Calculated properties

orthorhombic Ga3In2P3Se3 (Pmm2) by HSE06 -> electron effective mass m* 0.14 m₀
tetragonal Ge3Si7 (I-4m2) by HSE06 -> electron effective mass m* 0.27 m₀
tetragonal AuH5Li2 (I4mm) by TASK -> electron effective mass m* 0.42 m₀
orthorhombic BrCl3Lu2S4Sc2 (Fmm2) by r2SCAN -> electron effective mass m* 1.58 m₀
orthorhombic Br3Cs2HgI (Immm) by PBEsol -> electron effective mass m* 0.53 m₀
wolframite-type GaNbO4 by r2SCAN -> electron effective mass m* 1.08 m₀
cubic BaO4Y2 (Fd-3m) by LDA (VWN) -> electron effective mass m* 0.44 m₀
InAlGaAs2Sb (Cm) by HSE06 (remark: doubtful: the gap is so narrow that the bands may be inverted) -> electron effective mass m* 0.05 m₀
monoclinic AlF4In (C2/c) by r2SCAN -> electron effective mass m* 0.77 m₀
monoclinic BrCl3CsNa2Rb (Cm) by PBEsol+D3(BJ) -> electron effective mass m* 0.40 m₀
orthorhombic MgO4Sn3 (Pmm2) by r2SCAN+rVV10 -> electron effective mass m* 0.40 m₀
tetragonal Be2P4SiSn (I-4) by PBEsol -> electron effective mass m* 0.32 m₀
Ba3Ca4O7 (Immm) by PBEsol -> electron effective mass m* 0.71 m₀
trigonal Be2Cd2SSe3 (P3m1) by PBEsol -> electron effective mass m* 0.16 m₀
rhombohedral CdCl3ISr (R3m) by TASK -> electron effective mass m* 0.84 m₀
orthorhombic Cl4In3O4V (Fmm2) by HSE06+D3(BJ) (remark: doubtful) -> electron effective mass m* 3.17 m₀
tetragonal CaN2Si (I-42d) by PBEsol -> electron effective mass m* 1.31 m₀
TaNS (C2/m) by r2SCAN -> electron effective mass m* 1.27 m₀
LiOsF6 (P312) by r2SCAN (remark: doubtful) -> electron effective mass m* 7.47 m₀
cubic AgBrI3Na3 (Pm-3m) by WC -> electron effective mass m* 0.21 m₀
trigonal HgMg4O6Zn (P-3m1) by mBJ -> electron effective mass m* 0.87 m₀
monoclinic Ca3N4SeSr5 (Cm) by r2SCAN+D3(BJ)-ATM -> electron effective mass m* 1.29 m₀
orthorhombic S2Se2TiZn2 (Fmm2) by r2SCAN -> electron effective mass m* 0.63 m₀
tetragonal BiBrCa3Cl2 (P4/mmm) by GAM -> electron effective mass m* 0.46 m₀
Be2Mg2OTe3 (P-4m2) by LDA -> electron effective mass m* 0.29 m₀
Al2TeS (C2/m) by rev-vdW-DF2 -> electron effective mass m* 0.38 m₀
trigonal Cl2Pb2Te (P-3m1) by GLLB-SC -> electron effective mass m* 0.32 m₀
monoclinic I2Se2Ti (C2/m) by LDA (remark: doubtful) -> electron effective mass m* 1.00 m₀
tetragonal As3Mg4Rb (P4/mmm) by TASK -> electron effective mass m* 0.40 m₀
monoclinic F2N2Zn (C2/m) by LDA -> electron effective mass m* 0.80 m₀
tetragonal CuOSSc (P4/nmm) by r2SCAN (remark: doubtful) -> electron effective mass m* 1.64 m₀
trigonal MgO6TeTi (P312) by r2SCAN -> electron effective mass m* 0.74 m₀